Computed values

Q: What does GGA-PBEsol give for Ta substituting for Ti in D022 TiAl3 in I4/mmm (1 in 9)?
A: The density of states within about 0.4 eV of the Fermi level is 0.419 states/eV per atom.

Q: What does LDA give for Ag4Al5 in C2/m?
A: The density of states within about 0.4 eV of the Fermi level is 0.336 states/eV per atom.

Q: What does optPBE-vdW give for As at the Si position (site 2 of 3) in CoSi4 (cobalt silicide) in P3_121 (1 in 24)?
A: The density of states within about 0.4 eV of the Fermi level is 0.221 states/eV per atom.

Q: What does r²SCAN give for Mg at the Ag position (next to 6 Ag and 6 Co) in Co5Ag3 intermetallic in P1 (1 in 12)?
A: The density of states within about 0.4 eV of the Fermi level is 0.692 states/eV per atom, the spin polarisation near the Fermi level is -62.71 %, the net spin moment of the cell is 36.42 μB and the largest spin moment on one atom is 1.960 μB.

Q: What does SG4 give for a neutral Zr-on-Sn antisite in Zr5AlSn2 in C2/c (32-atom cell)?
A: The density of states within about 0.4 eV of the Fermi level is 0.989 states/eV per atom.

Task: estimate the r²SCAN result for TaMo2CrN2 (tantalum molybdenum chromium nitride) in P4mm.
Answer: density of states within about 0.4 eV of the Fermi level 0.376 states/eV per atom, spin polarisation near the Fermi level 17.57 % and largest spin moment on one atom 2.413 μB

Task: estimate the HSE result for a neutral Pt vacancy (site 2 of 3) in Mg2Pt5Au in Pbam (32-atom cell).
Answer: density of states within about 0.4 eV of the Fermi level 0.572 states/eV per atom

Q: What does BEEF-vdW give for a neutral missing La atom (next to 3 S and 3 Te) in La8GeTe4S3 in R-3m (32-atom cell)?
A: The density of states within about 0.4 eV of the Fermi level is 0.545 states/eV per atom.

Task: estimate the vdW-DF3-opt1 result for LaCuGa in P31m.
Answer: density of states within about 0.4 eV of the Fermi level 0.611 states/eV per atom

Q: What does r2SCAN+SOC give for Sb substituting for Rh in L12 TaRh3 in Pm-3m (1 in 24)?
A: The density of states within about 0.4 eV of the Fermi level is 0.498 states/eV per atom.

Task: estimate the SOGGA result for P at the N position (site 1 of 3) in Zr7C2N5 in P-1 (1 in 10).
Answer: density of states within about 0.4 eV of the Fermi level 0.306 states/eV per atom

Q: What does WC give for Au at the Al position (12-fold site) in ε-Fe5Al8 (1 in 16)?
A: The density of states within about 0.4 eV of the Fermi level is 0.547 states/eV per atom, the spin polarisation near the Fermi level is -35.08 % and the largest spin moment on one atom is 1.857 μB.

Task: estimate the HSE result for a neutral Hf-on-Sb antisite in HfRuSb in F-43m (24-atom cell).
Answer: density of states within about 0.4 eV of the Fermi level 0.666 states/eV per atom

Q: What does GGA-PBEsol give for Ca2ScPt4Al3 intermetallic in P-4m2?
A: The density of states within about 0.4 eV of the Fermi level is 0.513 states/eV per atom.

Task: estimate the rVV10 result for Sb substituting for Te (site 1 of 3) in Hf2TiSe3Te3 in P3m1 (1 in 12).
Answer: density of states within about 0.4 eV of the Fermi level 0.337 states/eV per atom

Task: estimate the r²SCAN result for Ag2CoAlS4 (silver cobalt aluminum sulfide) in C2.
Answer: density of states within about 0.4 eV of the Fermi level 0.497 states/eV per atom, spin polarisation near the Fermi level 9.24 % and largest spin moment on one atom 2.369 μB

Q: What does N12 give for BaNiGe2 (barium nickel germanide) in P2_1/m?
A: The density of states within about 0.4 eV of the Fermi level is 0.616 states/eV per atom.

Task: estimate the rMS-RPBEl result for Sb at the Bi position in La3Sn4Bi intermetallic in I4/mcm (1 in 4).
Answer: density of states within about 0.4 eV of the Fermi level 0.567 states/eV per atom

Task: estimate the GGA-PBEsol result for Hf at the Zr position (site 2 of 3) in Zr3Ti3NbN7 (zirconium titanium niobium nitride) in R3m (11.1% Hf).
Answer: density of states within about 0.4 eV of the Fermi level 0.381 states/eV per atom

Q: What does r²SCAN give for a neutral B interstitial defect in Mg2Cu3Ge (magnesium copper germanide) in R-3m (24-atom cell)?
A: The density of states within about 0.4 eV of the Fermi level is 0.230 states/eV per atom.

Task: estimate the HSE12s result for Bi substituting for Pb (site 1 of 2) in Pb2ZrNbO6 in R3m (1 in 8) (remark: doubtful: a missing or small moment may come from starting with too little spin, or none).
Answer: density of states within about 0.4 eV of the Fermi level 0.129 states/eV per atom

Task: estimate the HSE result for HfTiMoNi intermetallic in F-43m.
Answer: density of states within about 0.4 eV of the Fermi level 0.422 states/eV per atom

Task: estimate the HSE12s result for I at the S position in TiS (titanium sulfide) in P-6m2 (1 in 27).
Answer: density of states within about 0.4 eV of the Fermi level 0.170 states/eV per atom

Task: estimate the optB88-vdW result for a neutral missing Ta atom (14-fold site) in a sheet of Ta2Se (tantalum selenide) (54-atom cell).
Answer: density of states within about 0.4 eV of the Fermi level 0.571 states/eV per atom